Simulation summary

C15 Laves phase CeIr2 was studied in AM05, where its net magnetic moment μ equals 0.00 Bohr magnetons per atom.